Ru(0001)-p(2×2)-O (θ = 1/4, hcp sites), C atom (bonded to 3 H and Hf) of intact adsorbed Hf(MeCp)2Me(OMe), at a coverage of 0.57/nm²
functional: RPBE ΔSCF on r2SCAN+rVV10 geometries
remark: its lab check passed, but had no case like this; at best metastable, as a reacted form is lower
E_B(C 1s) (E_F = 0, calibrated to one experimental line): 282.63 eV

AuAl2 [Fm-3m], free-standing 0.85 nm thick (110) film, 4 atomic layers, 300 K, current along [1-10]
functional: PBEsol on rescaled r2SCAN geometries
remark: not checked against measurements
ballistic Landauer conductance per width: 7.62 G₀/nm
ballistic conductance per unit area: 0.695 ×10¹⁵ S/m²
ballistic conductance per unit area normalised by its bulk value: 0.969
σ/σ_bulk (same constant τ): 0.690